Calculated properties

HSE run on ZnFe2F6 (space group P42/mnm) finished: calculated electronic band gap = 3.2 eV
HSE run on monoclinic Rb2MgPu2Se6 (space group C2/m, no. 12) finished: calculated electronic band gap = 1.3 eV
r2SCAN+rVV10 run on TlOs2O2Cl6 (space group C2/m) finished: calculated electronic band gap = 0.0 eV
HSE run on CuMnF6 (space group R-3) finished: calculated electronic band gap = 3.1 eV
r²SCAN run on orthorhombic LaPt2Sb (space group Pnma, no. 62) finished: calculated electronic band gap = 0.0 eV
HSE run on triclinic C13H8BrN3O (space group P-1, no. 2) finished: calculated electronic band gap = 3.4 eV
HSE run on Cs3Sr2PuO6 (space group C2/m) finished: calculated electronic band gap = 3.1 eV
HSE run on orthorhombic CsCeNiS3 (space group Cmcm, no. 63) finished: calculated electronic band gap = 1.6 eV